Calculated properties

Crystal; Space group; Theory; Distance to the next valence band [eV]
magnesium cadmium uranium oxide (MgCd2UO6); P21/c; r2SCAN; 0.09
C6H8Br2O2S; P-1; r2SCAN+rVV10; 0.01
C9H10N2OS; P21; r2SCAN+rVV10; 0.00
CuScSnS3; Cmc21; r2SCAN; 0.06